r2SCAN+rVV10 predicts that SOCl2 adsorbed on bare W(110) (coverage 0.88 per nm², reacted: split into S (on W), O (on W) and 2 × Cl (on W), 1 S-O and 2 S-Cl bonds opened) has a shortest adsorbate–surface S–W distance of 2.39 Å, a shortest adsorbate–surface Cl–W distance of 2.48 Å and a shortest adsorbate–surface O–W distance of 2.02 Å.